Simulation summary

| crystal | case | method | remark | E_th (thermochemical, 0 K) [eV] |
|---|---|---|---|---|
| gas-phase dissociative electron attachment e⁻ + OEt → C2H5⁻ + O | parent molecule: ethoxyl radical | CCSD(T)//ωB97X-D3(BJ) | not checked against measurements; a structure keeps a stray imaginary mode | 4.10 |